Calculated properties

one-shot HSE06 on r2SCAN+rVV10 orbitals and geometries predicts that a free-standing (011) slab of antipolar orthorhombic (Pbca) Hf0.5Zr0.5O2 with 3 cation layers (bare slab with cations ordered in alternating Hf and Zr planes, Miller indices for a 10.0 × 5.2 × 5.1 Å cell) (remark: not checked against measurements; the film left that phase as it relaxed, and what it became depends on the search; the k-mesh can miss a band edge) has an ionization energy of the surface with the higher vacuum level of 7.78 eV, a surface ionization potential on the side where the vacuum level lies lower of 7.15 eV, an electron affinity (EA) at the higher-vacuum-level face of 2.76 eV, an electron affinity (E_vac − EC), lower-E_vac surface of 2.13 eV and a calculated energy band gap (counting any surface states) of 5.0 eV.
r2SCAN+rVV10 predicts that a free-standing (112) film of 6 cation layers cut from tetragonal (P42/nmc) HfO2 (indexed on a 3.6 × 3.6 × 5.2 Å cell, bare, held to its symmetry) (remark: the same calculation in HSE06 missed its lab check; keeps its phase only while its symmetry is held; the k-mesh can miss a band edge) has an E_vac − E_VBM(bulk) averaged over both surfaces of 6.35 eV.
r2SCAN+rVV10 gives a free-standing brookite TiO2 nanosheet with (001) faces and 10 cation layers (orientation given in the axes of a 9.2 × 5.4 × 5.1 Å cell, both faces clean) (remark: not checked against measurements; the k-mesh can miss a band edge) an ionisation potential averaged over the two faces of 7.50 eV, a mean electron affinity of the two faces of 4.75 eV and a calculated energy band gap (counting any surface states) of 2.8 eV.
r2SCAN+rVV10 gives a polar o-phase (Pca21) ZrO2 (001) film with 6 layers of metal ions and vacuum on both sides (polar axis [001], 1×2 slab with 2 OH⁻ added to the positively poled face and 2 H⁺ to the negatively poled face, 1 Zr replaced by Sr and 1 O removed per 53 Å² cell, Sr in the outermost cation layer of the positively poled face) (remark: not checked against measurements; sensitive to the arrangement of H; the k-mesh can miss a band edge) an ionization potential (IP) on the positive-polarization side of 7.03 eV, an IP (P⁻ surface) of 5.54 eV, an EA (positive polar face) of 3.18 eV, a χ (P⁻ surface) of 1.69 eV and a calculated energy band gap (counting any surface states) of 3.9 eV.
one-shot HSE06 on r2SCAN+rVV10 orbitals and geometries gives an unsupported (111) nanosheet comprising 5 cationic layers of c-ZrO2 (Fm-3m) (at +1.5% biaxial strain, bare, held to its symmetry) (remark: this method missed its lab check; keeps its phase only while its symmetry is held; the k-mesh can miss a band edge) an E_vac − E_VBM(bulk) averaged over both surfaces of 7.75 eV.
one-shot HSE06 on r2SCAN+rVV10 orbitals and geometries predicts that a free-standing (100) film of 2 cation layers cut from body-centred tetragonal (P42/mnm) GaN (orientation given in the axes of a 5.5 × 5.5 × 3.2 Å cell, both faces clean) (remark: this method missed its lab check; the k-mesh can miss a band edge) has an E_vac − E_VBM(bulk) averaged over both surfaces of 6.23 eV.
one-shot HSE06 on r2SCAN+rVV10 orbitals and geometries predicts that a free-standing (0001) film of 3 cation layers cut from wurtzite (P63mc) AlN (2×2 cell, with 3 × (F⁻ added on the positive face and H⁺ added on the negative face) per 33 Å² cell) (remark: not checked against measurements; sensitive to the arrangement of H; the k-mesh can miss a band edge) has an ionization potential (IP) on the positive-polarization side of 9.56 eV, an IP (P⁻ surface) of 4.90 eV, an EA (positive polar face) of 5.47 eV, a χ (P⁻ surface) of 0.81 eV and a calculated energy band gap (counting any surface states) of 4.1 eV.
r2SCAN+rVV10 predicts that a free-standing fluorite-type CeO2 (Fm-3m) nanosheet with (110) faces and 8 cation layers (each face with 2 O exchanged for NH per 42 Å²) (remark: the same calculation in HSE06 missed its lab check; sensitive to the arrangement of H; the k-mesh can miss a band edge) has an E_vac − E_VBM(bulk) averaged over both surfaces of 5.51 eV.
one-shot HSE06 on r2SCAN+rVV10 orbitals and geometries gives a free-standing (110) film of 4 cation layers cut from rutile (P42/mnm) GeO2 (2×1 cell, with 1 NH3 taken up on each face per 36 Å² cell) (remark: this method missed its lab check; sensitive to the arrangement of H; the k-mesh can miss a band edge) an E_vac − E_VBM(bulk) averaged over both surfaces of 6.78 eV.